Simulation summary

HSE06 + transition-state theory with r2SCAN prefactors predicts that interstitial O in amorphous In-Ga-Zn oxide (In:Ga:Zn = 1:1:2) (mean over sites) (remark: a learned potential made the glass; not checked against measurements; it may sooner change its charge at most sites; a lower hop is often missed) has a log10 of the lowest-barrier hop rate per second, charge 0, O-O bond passing to another pair of O, at 100 °C of -6.1, a log10 of the lowest-barrier hop rate per second, charge 0, O-O bond passing to another pair of O, at 250 °C of -0.6 and a log10 of the lowest-barrier hop rate per second, charge 0, O-O bond passing to another pair of O, at 400 °C of 2.5.
r2SCAN + transition-state theory predicts that oxygen vacancy in amorphous In–W–O (In:W = 14:1) (site mean) (remark: a learned potential made the glass; not checked against measurements; leaves out hops that are too fast for the theory, which lowers the mean) has a log10 rate constant (s⁻¹) at 100 °C for the lowest-barrier vacancy migration step, q = +2 of 4.6, a log10 rate constant (s⁻¹) at 250 °C for the lowest-barrier vacancy migration step, q = +2 of 7.0 and a log10 rate constant (s⁻¹) at 400 °C for the lowest-barrier vacancy migration step, q = +2 of 8.3.
HSE06 + transition-state theory with r2SCAN prefactors predicts that Cl interstitial in amorphous In-Ga-O (In:Ga = 1:1) (site mean) (remark: a learned potential made the glass; not checked against measurements; a lower hop is often missed; one hop doesn't show how mobile it is) has a log10 of the lowest-barrier Cl jump rate, s⁻¹, charge state -1, T = 100 °C of -5.5, a log10 of the lowest-barrier Cl jump rate, s⁻¹, charge state -1, T = 250 °C of -0.1 and a log10 of the lowest-barrier Cl jump rate, s⁻¹, charge state -1, T = 400 °C of 2.8.
DD-PBE0 + transition-state theory with r2SCAN prefactors predicts that interstitial O in amorphous In-Ga-Zn oxide (In:Ga:Zn = 4:2:3) (mean over sites) (remark: a learned potential made the glass; not checked against measurements; it may sooner change its charge at most sites; a lower hop is often missed) has a log10 of the lowest-barrier hop rate per second, charge 0, O-O bond passing to another pair of O, at 100 °C of -5.8, a log10 of the lowest-barrier hop rate per second, charge 0, O-O bond passing to another pair of O, at 250 °C of -0.5 and a log10 of the lowest-barrier hop rate per second, charge 0, O-O bond passing to another pair of O, at 400 °C of 2.5.